Computed values

optB88-vdW//rev-vdW-DF2 gives the bond scission of adsorbed SiHN(CH$_{3}$)$_{2}$ that gives SiN(CH$_{3}$)$_{2}$* and H* on molybdenum (321) (remark: not checked against measurements) a reaction energy with each species adsorbed separately of -0.62 eV.
RPBE//rev-vdW-DF2 gives SiF(CH$_{3}$)$_{3}$(ads) → SiF(CH$_{3}$)$_{2}$(ads) + CH$_{3}$(ads) on Ru(0001) (remark: not checked against measurements) a reaction energy with each species adsorbed separately of -0.12 eV.
r2SCAN+rVV10//rev-vdW-DF2 gives SiBr$_{2}$I_ad → SiBr$_{2}$_ad + I_ad on TiSi$_{2}$(021) (C49 phase, Si termination, axes b > c > a) (remark: not checked against measurements; the surface itself rearranges; a bond is so stretched that an adsorbate may be little more than its pieces) a reaction energy with each species adsorbed separately of -0.82 eV.
RPBE//rev-vdW-DF2 gives the elementary step CpAl(CH3CH(CH2)CH3)2* → CpAl(CH3CH(CH2)CH3)* + CH3CH(CH2)CH3* over CoAl(110) with mixed Al/Co termination (remark: this method puts whole depositions too far uphill; the program warned about an electronic state) a reaction energy with each species adsorbed separately of -0.74 eV.
HSE06-D3(BJ)//r2SCAN+rVV10 predicts that the reaction [CH3O3S]* + MoCl5 → Cl* + [CH3O3S]MoCl4 at a full inhibitor layer of methanesulfonic acid (bound by MeSO3H + NH2* → CH3SO3* + NH3; 3.4 per nm²), less one molecule per cell, on non-crystalline Si$_{3}$N$_{4}$ with 4.3 surface NH$_{2}$ and 4.3 surface NH per square nanometer (cell footprint 1.16 nm²) (remark: not checked against measurements; its edge-sharing tetrahedra may be unusually reactive; one patch of a glass that a learned potential made; the slab has a lower form) has an E(separated products) − E(separated reactants) of 0.57 eV.
r2SCAN+rVV10//rev-vdW-DF2 predicts that H loss from BHN(C(CH$_{3}$)(NCH$_{3}$))(CH$_{3}$)* to give BN(C(CH$_{3}$)(NCH$_{3}$))(CH$_{3}$)* + H* on the Ir(111) facet (remark: not checked against measurements) has a reaction energy with each species adsorbed separately of -0.61 eV.
HSE06-D3(BJ)//r2SCAN+rVV10 gives the reaction HfCl4 → HfCl3* + Cl* at a full inhibitor layer of (dimethylamino)trimethylsilane (bound by SiMe3(NMe2) + H* → SiC3H9* + C2H7N; 2.8 per nm²) on Cu2O(100) with 5.6 bridging OH per nm² (a model of copper's native oxide) (1.43 nm² cell) (remark: not checked against measurements; a product has no bond to the surface, and might desorb; a surface atom is drawn up, over an unknown barrier) a reaction energy to the adsorbed products, relative to the separated reactants of -1.25 eV.
r2SCAN+rVV10//rev-vdW-DF2 gives the reaction AlH(CH3)2* + IrCl(CO)3* → AlH(CH3)2Cl* + Ir(CO)3* on Al/Ir-terminated IrAl(110) (remark: this method puts whole depositions too far uphill; a bond is so stretched that an adsorbate may be little more than its pieces) a reaction energy with each species adsorbed separately of -0.86 eV.